Simulation summary

Crystal  Case  Functional  dTS(O-H), breaking bond [Å]  abs(ν_imag) at the TS, rigid slab [cm⁻¹]  net charge on the adsorbate at the saddle point (Bader partitioning) [e]  ZPE difference between transition state and initial state [eV]
loss of one H atom from adsorbed CH₃OH to the Ru(0001) surface, leaving CH₃O* and H*, at a PF₃ precoverage of 2.9 per nm²  1.02 nm² of surface per periodic cell  rev-vdW-DF2  1.44  1135  -0.33  -0.24